Simulation summary

We ran r²SCAN on the O_i defect in zinc-blende carborundum (charge-neutral) and found that its dNN(O–C) is 1.41 Å, its dNN(O–Si) is 1.59 Å, its d(O–Si) for the 2nd closest Si atom is 2.04 Å and its 2nd to 3rd shortest O–C interatomic distance is 2.49 Å.
When the O_C defect in cubic carbon (Fd-3m) (neutral defect with 2 unpaired electrons) is calculated with HSE (remark: from a small supercell, whose images affect the defect strongly), the radial distance R of the 2 nearest C atoms from O is 1.41 Å, the force constant k of the O–C stretch (2 nearest C atoms) is 18.0 eV/Å², the d(O–C) for the 3rd–4th nearest C atoms is 2.01 Å and the k_stretch(O–C) for the 3rd–4th nearest C is 6.7 eV/Å².